Simulation summary

According to DFT-PBEsol, ZrTi2B6 (#166) has an elastic stiffness c44 of 264.7 GPa, a Poisson's ratio (Hill) of 0.129, a polycrystalline P-wave velocity of 10.73 km s⁻¹, a polycrystalline shear wave velocity of 7.002 km s⁻¹ and a Debye temperature (elastic) of 1099 K.

At the DFT-r2SCAN level, Gd3TiO (#115) (remark: doubtful) shows an elastic stiffness c44 of 51.53 GPa, a highest Gamma-point phonon wavenumber of the calculated cell of 360.4 cm^-1, a Poisson's ratio (Hill) of 0.260, a polycrystalline P-wave velocity of 4.012 km s⁻¹, a polycrystalline shear wave velocity of 2.286 km s⁻¹ and a Debye temperature (elastic) of 266.8 K.

At the PET-OMat-S (machine-learned potential) level, CdSnZn2Te4 (#82) (remark: doubtful: the cell is unstable against strain in DFT) shows an elastic stiffness c44 of 8.01 GPa, a Poisson's ratio (Hill) of 0.408, a polycrystalline P-wave velocity of 2.891 km s⁻¹, a polycrystalline shear wave velocity of 1.137 km s⁻¹ and a Debye temperature (elastic) of 117.2 K.

At the MACE-MPA-0 (machine-learned potential) level, Nb7Au (#123) shows an elastic stiffness c44 of 38.81 GPa, a Poisson's ratio (Hill) of 0.383, a polycrystalline P-wave velocity of 4.970 km s⁻¹, a polycrystalline shear wave velocity of 2.168 km s⁻¹ and a Debye temperature (elastic) of 277.5 K.

According to PET-OMat-S (machine-learned potential), ordered Mg0.5Cd0.5GeP2 (#82) has an elastic stiffness c44 of 45.86 GPa, a Poisson's ratio (Hill) of 0.271, a polycrystalline P-wave velocity of 5.435 km s⁻¹, a polycrystalline shear wave velocity of 3.049 km s⁻¹ and a Debye temperature (elastic) of 356.2 K.

At the PET-OMat-S (machine-learned potential) level, LaGa2Si2 (#164) shows an elastic stiffness c44 of 43.55 GPa, a Poisson's ratio (Hill) of 0.254, a polycrystalline P-wave velocity of 4.705 km s⁻¹, a polycrystalline shear wave velocity of 2.700 km s⁻¹ and a Debye temperature (elastic) of 318.1 K.

According to PET-OMat-S (machine-learned potential), Zr2NiSi2 (P4/mbm) has an elastic stiffness c44 of 119.0 GPa, a Poisson's ratio (Hill) of 0.271, a polycrystalline P-wave velocity of 6.348 km s⁻¹, a polycrystalline shear wave velocity of 3.557 km s⁻¹ and a Debye temperature (elastic) of 465.6 K.

According to PET-MAD-S 1.6 (machine-learned potential), ordered HgSn0.5Ge0.5As2 (#121) has an elastic stiffness c44 of 35.60 GPa, a highest Gamma-point phonon wavenumber of the calculated cell of 250.5 cm^-1, a Poisson's ratio (Hill) of 0.319, a polycrystalline P-wave velocity of 3.677 km s⁻¹, a polycrystalline shear wave velocity of 1.897 km s⁻¹ and a Debye temperature (elastic) of 210.9 K.

According to MACE-MPA-0 (machine-learned potential), IrPtCu (#129) has an elastic stiffness c44 of 124.0 GPa, a Poisson's ratio (Hill) of 0.304, a polycrystalline P-wave velocity of 4.606 km s⁻¹, a polycrystalline shear wave velocity of 2.443 km s⁻¹ and a Debye temperature (elastic) of 336.7 K.

According to SevenNet-0 (machine-learned potential), Ba4MgSn (#123) has an elastic stiffness c44 of 5.37 GPa and a Poisson's ratio (Hill) of 0.328.

At the DFT (LDA) level, InGeTe3 (#148) shows an elastic stiffness c44 of 9.16 GPa and a Poisson's ratio (Hill) of 0.275.

According to PET-OMat-S (machine-learned potential), CoNiCuAl2 (P3m1) has an elastic stiffness c44 of 43.80 GPa, a Poisson's ratio (Hill) of 0.322, a polycrystalline P-wave velocity of 5.969 km s⁻¹, a polycrystalline shear wave velocity of 3.057 km s⁻¹ and a Debye temperature (elastic) of 430.3 K.

At the PET-OMAD-S (machine-learned potential) level, Ti2NbAl5 (#139) shows an elastic stiffness c44 of 97.74 GPa, a Poisson's ratio (Hill) of 0.228, a polycrystalline P-wave velocity of 7.033 km s⁻¹, a polycrystalline shear wave velocity of 4.174 km s⁻¹ and a Debye temperature (elastic) of 550.4 K.

According to DFT-PBEsol, ScPt2Sn (#139) has an elastic stiffness c44 of 60.03 GPa, a Drude plasma energy ħω_p averaged over directions of 5.570 eV, a basal-plane Drude plasma energy ħω_p of 5.335 eV, a ħω_p,c of 6.012 eV, a mean ρ_0 × λ over crystal directions of 10.74 10⁻¹⁶ Ω m² and an in-plane ρλ product of 11.39 10⁻¹⁶ Ω m².

According to SevenNet-0 (machine-learned potential), Ti3C2V (#194) has an elastic stiffness c44 of 25.93 GPa, a Poisson's ratio (Hill) of 0.322, a polycrystalline P-wave velocity of 6.567 km s⁻¹, a polycrystalline shear wave velocity of 3.366 km s⁻¹ and a Debye temperature (elastic) of 481.4 K.

According to PET-OMAD-S (machine-learned potential), Sn2Si3Ge5 (R3m) has an elastic stiffness c44 of 26.64 GPa, a Poisson's ratio (Hill) of 0.286, an empirically predicted hardness H_V of 4.665 GPa, a polycrystalline P-wave velocity of 4.661 km s⁻¹, a polycrystalline shear wave velocity of 2.553 km s⁻¹ and a Debye temperature (elastic) of 293.8 K.

At the MACE-MPA-0 (machine-learned potential) level, Co2PtAl3 (P4/mmm) (remark: doubtful: it relaxed to a cell whose proportions differ from the given one's by over 8%) shows an elastic stiffness c44 of 108.0 GPa, a Poisson's ratio (Hill) of 0.336, a polycrystalline P-wave velocity of 5.766 km s⁻¹, a polycrystalline shear wave velocity of 2.863 km s⁻¹ and a Debye temperature (elastic) of 411.6 K.

According to PET-MAD-S 1.6 (machine-learned potential), MoNb4N5 (P-6m2) has an elastic stiffness c44 of 167.8 GPa, a Poisson's ratio (Hill) of 0.220, a polycrystalline P-wave velocity of 7.671 km s⁻¹, a polycrystalline shear wave velocity of 4.595 km s⁻¹ and a Debye temperature (elastic) of 685.7 K.

At the MACE-MPA-0 (machine-learned potential) level, VWN (#157) shows an elastic stiffness c44 of 57.95 GPa, a Poisson's ratio (Hill) of 0.381, a polycrystalline P-wave velocity of 5.096 km s⁻¹, a polycrystalline shear wave velocity of 2.235 km s⁻¹ and a Debye temperature (elastic) of 332.7 K.

According to PET-OMat-S (machine-learned potential), VTaNbC3 (#99) has an elastic stiffness c44 of 141.2 GPa, a Poisson's ratio (Hill) of 0.253, a polycrystalline P-wave velocity of 7.494 km s⁻¹, a polycrystalline shear wave velocity of 4.307 km s⁻¹ and a Debye temperature (elastic) of 646.6 K.

At the PET-OMat-S (machine-learned potential) level, C9Si (#160) shows an elastic stiffness c44 of 319.6 GPa, a Poisson's ratio (Hill) of 0.139, an empirically predicted hardness H_V of 49.36 GPa, a polycrystalline P-wave velocity of 15.07 km s⁻¹, a polycrystalline shear wave velocity of 9.754 km s⁻¹ and a Debye temperature (elastic) of 1700 K.

According to DFT-HSE06, Y2PtAg (Fm-3m) has an elastic stiffness c44 of 32.75 GPa, a Poisson's ratio (Hill) of 0.336, a polycrystalline P-wave velocity of 3.911 km s⁻¹, a polycrystalline shear wave velocity of 1.945 km s⁻¹ and a Debye temperature (elastic) of 230.6 K.

At the PET-OMAD-S+D3(BJ) (machine-learned potential) level, ordered W0.25Mo0.75S2 (#187) shows an elastic stiffness c44 of 26.26 GPa and a Poisson's ratio (Hill) of 0.236.

According to DFT-HSE06, BaNiBr6 (#166) has an elastic stiffness c44 of 8.93 GPa, a Poisson's ratio (Hill) of 0.276, a polycrystalline P-wave velocity of 1.967 km s⁻¹, a polycrystalline shear wave velocity of 1.094 km s⁻¹ and a Debye temperature (elastic) of 115.0 K.